Calculated properties

Q: What does DFT-PBEsol give for randomly distributed In_Si substitutional defects in nickel monosilicide [Pnma] (c = 12.0/100 per lattice site, or 24% relative to Si sites only) (remark: a cell changed shape, which a film might not allow)?
A: The minimum In–In nearest-neighbor distance is 2.82 angstrom, the minimum In–Si nearest-neighbor distance is 2.68 angstrom, the minimum In–Ni nearest-neighbor distance is 2.41 angstrom, the minimum Si–Si nearest-neighbor distance is 2.46 angstrom, the minimum Si–Ni nearest-neighbor distance is 2.17 angstrom and the minimum Ni–Ni nearest-neighbor distance is 2.40 angstrom.